HSE06 on r²SCAN geometries gives an O atom (bonded to 1 In, 1 Ga and 1 Zn at 1.86 to 2.04 Å) in a-In–Ga–Zn–O with cation ratio In:Ga:Zn = 2:3:1 (quenched sample no. 2, free of defects) (remark: such values missed their lab check; a learned potential made the glass) a quadrupole coupling C_Q of ¹⁷O of 5.17 MHz.
HSE06 on r²SCAN geometries gives an O atom (neighbours Ga at 1.88 Å (which has 4 O), In at 2.06 Å (5 O), Ga at 2.17 Å (4 O); 2.84 Å from the defect) at an O vacancy holding one H (charge +1; as H on metal; the missing O was bonded to 1 In and 2 Ga; nearest metals Ga at 1.8 Å, Ga at 2.2 Å, In at 2.5 Å, Ga at 2.8 Å and In at 3.6 Å) in amorphous In-Ga oxide (In:Ga = 1:1) (remark: such values missed their lab check; a learned potential made the glass) a quadrupole coupling C_Q of ¹⁷O of 5.73 MHz and a field-gradient asymmetry η of 0.60.
LAK on r²SCAN geometries gives an O atom (bonded to 2 In and 1 Ga; 3.03 Å from the defect) at interstitial H (charge -1; as a hydroxyl; nearest metals Zn at 2.4 Å, Ga at 2.6 Å, In at 2.6 Å, In at 2.7 Å and Ga at 2.9 Å) in amorphous InGaZnO4 of low density (5.24 g/cm³) (remark: such values missed their lab check; a learned potential made the glass; metals trap two of the electrons, and in HSE06 such forms are almost never as stable as charge +1) a quadrupole coupling C_Q of ¹⁷O of 3.96 MHz.
HSE06 on r²SCAN geometries predicts that an O atom (bonded to 2 Ga and 1 Zn; 3.81 Å from the defect) at interstitial H (charge -1; as H on metal; nearest metals Zn at 1.6 Å, Zn at 1.9 Å, Ga at 2.2 Å, Ga at 3.0 Å and Ga at 3.1 Å) in amorphous gallium zinc oxide with an atomic Ga:Zn ratio of 1:1 (remark: such values missed their lab check; a learned potential made the glass; usually not the lowest form at this charge) has a quadrupole coupling C_Q of ¹⁷O of 4.94 MHz.
DFT (r2SCAN) predicts that an O atom (bonded to 2 In and 1 Ga at 1.88 to 2.08 Å) in a-In–Ga–Zn–O with cation ratio In:Ga:Zn = 10:1:1 (quenched sample no. 2, free of defects) (remark: such values missed their lab check; a learned potential made the glass) has a quadrupole coupling C_Q of ¹⁷O of 2.30 MHz and a field-gradient asymmetry η of 0.26.
r²SCAN with semicore states gives an O atom (bonded to 1 In and 3 Zn at 1.96 to 2.30 Å) in amorphous indium zinc oxide with an atomic In:Zn ratio of 1:3 (quenched sample no. 3, free of defects) (remark: such values missed their lab check; a learned potential made the glass) a quadrupole coupling C_Q of ¹⁷O of 1.56 MHz.
DFT (r2SCAN) gives an O atom (bonded to 2 In, 1 Ga and 1 Zn; 3.05 Å from the defect) at interstitial H (charge +1; as a hydroxyl; nearest metals Ga at 2.4 Å, Zn at 2.7 Å, In at 2.7 Å, Ga at 2.8 Å and In at 3.0 Å) in a-In–Ga–Zn–O with cation ratio In:Ga:Zn = 1:2:1 (remark: such values missed their lab check; a learned potential made the glass) a quadrupole coupling C_Q of ¹⁷O of 2.42 MHz and a field-gradient asymmetry η of 0.30.
HSE06 on r²SCAN geometries predicts that an O atom (bonded to 3 In; 3.88 Å from the defect) at an O vacancy (charge 0; the missing O was bonded to 4 In; nearest metals In at 1.8 Å, In at 2.2 Å, In at 2.3 Å, In at 2.4 Å and Ga at 3.6 Å) in amorphous indium gallium oxide with an atomic In:Ga ratio of 3:1 (remark: such values missed their lab check; a learned potential made the glass; the sign means little, as η is near 1) has a quadrupole coupling C_Q of ¹⁷O of -3.91 MHz.
DFT (r2SCAN) gives an O atom (bonded to 2 In, 1 Ga and 1 Zn; 2.47 Å from the defect) at interstitial H (charge -1; as H on metal; nearest metals Ga at 1.7 Å, In at 1.9 Å, Zn at 2.7 Å, In at 3.1 Å and Zn at 3.2 Å) in a-In–Ga–Zn–O with cation ratio In:Ga:Zn = 1:1:2 (remark: such values missed their lab check; a learned potential made the glass; usually not the lowest form at this charge) a quadrupole coupling C_Q of ¹⁷O of -2.39 MHz and a field-gradient asymmetry η of 0.55.
r²SCAN with semicore states gives an O atom (bonded to 3 Ga at 1.86 to 1.92 Å) in amorphous indium gallium oxide with an atomic In:Ga ratio of 1:2 (quenched sample no. 1, free of defects) (remark: such values missed their lab check; a learned potential made the glass) a quadrupole coupling C_Q of ¹⁷O of 4.94 MHz.
DFT (r2SCAN) predicts that an O atom (bonded to 2 In and 2 Zn; 3.90 Å from the defect) at interstitial H (charge +1; as a hydroxyl; nearest metals Zn at 2.3 Å, Zn at 2.4 Å, Zn at 2.4 Å, In at 2.5 Å and Ga at 3.0 Å) in amorphous In-Ga-Zn oxide (In:Ga:Zn = 4:2:3) (remark: such values missed their lab check; a learned potential made the glass) has a quadrupole coupling C_Q of ¹⁷O of 3.30 MHz and a field-gradient asymmetry η of 0.33.
HSE06 on r²SCAN geometries predicts that an O atom (bonded to 3 In and 1 Zn; 3.68 Å from the defect) (the higher in coupling of 2 such) at interstitial H (charge -1; as a hydroxyl; nearest metals Zn at 2.3 Å, In at 2.4 Å, In at 2.7 Å, In at 2.8 Å and In at 3.0 Å) in a-In–Ga–Zn–O with cation ratio In:Ga:Zn = 3:1:2 (remark: such values missed their lab check; a learned potential made the glass; metals trap two of the electrons, and in HSE06 such forms are almost never as stable as charge +1; includes a lasting rearrangement of the glass) has a quadrupole coupling C_Q of ¹⁷O of 4.19 MHz.
LAK on r²SCAN geometries predicts that an O atom (bonded to 1 In and 2 Ga; to 2 In and 2 Ga without the defect; 3.50 Å from the defect) at interstitial H (charge +1; as a hydroxyl; nearest metals Ga at 2.4 Å, In at 2.4 Å, Ga at 2.6 Å, Ga at 2.6 Å and In at 2.8 Å) in amorphous indium gallium oxide with an atomic In:Ga ratio of 2:1 (remark: such values missed their lab check; a learned potential made the glass; includes a lasting rearrangement of the glass) has a quadrupole coupling C_Q of ¹⁷O of -2.98 MHz.
HSE06 on r²SCAN geometries predicts that an O atom (bonded to 2 In and 1 Zn; 3.57 Å from the defect) at an O vacancy holding one H (charge +1; as H on metal; the missing O was bonded to 3 In and 1 Zn; nearest metals Zn at 1.8 Å, In at 2.2 Å, In at 2.4 Å, In at 2.6 Å and In at 3.2 Å) in a-In–Ga–Zn–O with cation ratio In:Ga:Zn = 2:1:2 (remark: such values missed their lab check; a learned potential made the glass) has a quadrupole coupling C_Q of ¹⁷O of 5.87 MHz.
LAK on r²SCAN geometries predicts that an O atom (bonded to 3 Ga; 3.27 Å from the defect) at interstitial H (charge +1; as a hydroxyl; nearest metals Ga at 2.4 Å, Zn at 2.6 Å, In at 2.7 Å, Ga at 2.8 Å and In at 2.9 Å) in a-In–Ga–Zn–O with cation ratio In:Ga:Zn = 2:2:1 (remark: such values missed their lab check; a learned potential made the glass) has a quadrupole coupling C_Q of ¹⁷O of 4.50 MHz.
DFT (r2SCAN) predicts that an O atom (bonded to 2 In and 2 Zn; 2.48 Å from the defect) at interstitial H (charge -1; as H on metal; nearest metals Zn at 1.7 Å, In at 1.9 Å, In at 2.6 Å, Zn at 2.7 Å and In at 3.0 Å) in a-In–Ga–Zn–O with cation ratio In:Ga:Zn = 2:1:1 (remark: such values missed their lab check; a learned potential made the glass; usually not the lowest form at this charge) has a quadrupole coupling C_Q of ¹⁷O of 2.35 MHz and a field-gradient asymmetry η of 0.69.
r²SCAN with semicore states gives an O atom (bonded to 4 Zn at 2.00 to 2.07 Å) in amorphous gallium zinc oxide with an atomic Ga:Zn ratio of 1:5 (quenched sample no. 1, free of defects) (remark: such values missed their lab check; a learned potential made the glass) a quadrupole coupling C_Q of ¹⁷O of -3.86 MHz.
HSE06 on r²SCAN geometries gives an O atom (bonded to 1 In and 3 Zn; 2.68 Å from the defect) at an O vacancy holding one H (charge +1; as H on metal; the missing O was bonded to 1 Ga and 3 Zn; nearest metals Ga at 1.7 Å, Zn at 2.1 Å, Zn at 2.1 Å, Zn at 2.3 Å and Ga at 3.0 Å) in a-In–Ga–Zn–O with cation ratio In:Ga:Zn = 1:3:2 (remark: such values missed their lab check; a learned potential made the glass; the sign means little, as η is near 1) a quadrupole coupling C_Q of ¹⁷O of -2.54 MHz.
DFT (r2SCAN) predicts that an O atom (bonded to 4 In; 3.60 Å from the defect) at interstitial H (charge +1; as a hydroxyl; nearest metals In at 2.5 Å, In at 2.5 Å, In at 2.7 Å, In at 2.8 Å and In at 2.9 Å) in In₂O₃ with an amorphous structure (remark: such values missed their lab check; a learned potential made the glass) has a quadrupole coupling C_Q of ¹⁷O of 2.01 MHz and a field-gradient asymmetry η of 0.35.
LAK on r²SCAN geometries predicts that an O atom (bonded to 3 Ga at 1.85 to 1.94 Å) (the higher in coupling of 2 such) in Ga₂O₃ with an amorphous structure (quenched sample no. 1, free of defects) (remark: such values missed their lab check; a learned potential made the glass) has a quadrupole coupling C_Q of ¹⁷O of 4.22 MHz.